Simulation summary

DFT (LDA) gives BiAgEu [P63/mmc] (+3% biaxial strain in the (0001) plane) a maximum site-projected spin moment of 6.729 Bohr magnetons.
PBE+D3(BJ) predicts that HfZrSn2S8 [Pm] (+1% biaxial strain in the (001) plane) has a lattice parameter a of 8.638 Å, a unit cell dimension b of 3.677 Å, a lattice parameter c of 8.583 Å, a mass per unit volume of 4.668 g cm⁻³, an average nearest-neighbour interatomic distance of 2.548 Å and a shortest S–neighbor distance in the first coordination shell of 2.504 Å.
DFT-PBEsol predicts that AlGa2N2As [P3m1] has a near-Fermi-level density of states (DOS, window half-width ≈ 0.2 eV) of 0.160 states/eV per atom.
MS2 gives Sr2TiPbO6 [Amm2] a hole effective mass (harmonic mean over directions) of 1.243 m0.
DFT-PBEsol gives ordered HfGe0.5Sn0.5 [R3m] (remark: without LO-TO splitting) a highest-frequency Γ mode without LO–TO splitting of 221 cm^-1.
DFT-PBE gives Ga2FeCr [P4/mmm] (+0.8% uniaxial strain along [110]) a cell volume per atom of 13.4 A^3/atom.
DFT (LDA) predicts that famatinite Cu3SbS4 [I-42m] has a near-Fermi-level density of states (DOS, window half-width ≈ 0.2 eV) of 0.265 states/eV per atom.
In experiments on TiNiSn (F-43m), the shear modulus is 67.5 GPa (half-Heusler, isotropic polycrystal, printed as c44, RUS) and the Young's modulus is 171.6 GPa (half-Heusler, polycrystal, RUS). DFT-PBEsol gives half-Heusler TiNiSn [F-43m] a G_H of 73.88 GPa, a Young's modulus E in the Hill approximation of 188.1 GPa, a single-crystal elastic constant C11 of 244.0 GPa, a single-crystal elastic constant C12 of 85.23 GPa and a single-crystal elastic constant C44 of 70.42 GPa.
PET-OMat-S (machine-learned potential) gives ordered Co2Ge0.5Si0.5 [P-6m2] a cell volume per atom of 11.1 A^3/atom.
PET-MAD-S 1.6 (machine-learned potential) gives Pt8MoHf [P-1] an E_f of -0.55 eV/atom.
MACE-MPA-0+D3(BJ) (machine-learned potential) predicts that ordered Mg0.25Cd0.5Zn0.25O [P3m1] (-4.5% biaxial strain in the (0001) plane) has a cell volume per atom of 13.5 A^3/atom.
PET-MAD-S 1.6 (machine-learned potential) predicts that ordered Ta0.4Nb0.6N [R-3m] has a cell volume per atom of 10.8 A^3/atom.
DFT-PBEsol predicts that RbLiF2 [C2/c] (+2.4% uniaxial strain along [100]) has a longest Li bond length in the first coordination shell of 1.879 Å and a mean transverse strain ε_trans of -0.610 %.
MACE-MPA-0 (machine-learned potential) gives PtPd3Ge4 [Pm] (-2% biaxial strain in the (001) plane) a strain energy of 6.660 meV/atom and an average of the two in-plane principal stresses (tension taken as positive) of -3.272 GPa.
DFT-r2SCAN gives Al2GaB3N6 [Cm] (-3% uniaxial strain along [100]) a calculated energy gap of 4.55 eV.
In the lab, unstrained SiC (3C, zincblende, F-43m) shows a band gap of 2.4 eV (298 K). GW (G₀W₀@PBE) gives 3C-SiC [F-43m] (+3% biaxial strain in the (111) plane) a calculated energy gap of 2.03 eV.
PBE+D3(BJ) gives MoVS2Se2 [P3m1] (+0.75% biaxial strain in the (0001) plane) a total magnetic moment per atom of 0.13 μB per atom.
DFT-PBEsol gives AlScLa2O6 [P4/mmm] (at 1.5 GPa) a lattice parameter a of 3.917 Å, a lattice parameter c of 7.707 Å, a mass per unit volume of 6.260 g cm⁻³, an average nearest-neighbour interatomic distance of 2.064 Å, a shortest La–neighbor distance in the first coordination shell of 2.705 Å and a longest La bond length in the first coordination shell of 2.790 Å.
As measured, unstrained MgF2 (rutile, P42/mnm) has a bulk modulus of 101.6 GPa (isothermal, ultrasonic). PET-OMat-S (machine-learned potential) predicts that sellaite (MgF2) (on the lattice of CoF2) has a K_0 of 69 GPa.
PBE+U predicts that Cs2NaGdCl6 [Fm-3m] has a maximum site-projected spin moment of 6.850 Bohr magnetons.
DFT-r2SCAN predicts that ordered Sn0.125Si0.375Ge0.5 [Cm] has a cell volume per atom of 23.1 A^3/atom.
DFT-PBEsol predicts that Sc4GaN5 [R-3m] (on the lattice of Sc4InN5) has an average nearest-neighbour interatomic distance of 2.249 Å and an average nearest-neighbor distance at the 6-coordinate Ga site of 2.208 Å.
Experiment gives GaAs (F-43m) an electron mass of 0.068 m_e (zincblende, 300 K). LAK gives GaAs an electron band mass of 0.06 m0.
DFT-PBE gives Ca3AsSb [Pmm2] (+1% biaxial strain in the (001) plane) (remark: doubtful) an average ε_∞ of 6.685 and an isotropically averaged refractive index n(λ → ∞) of 2.586.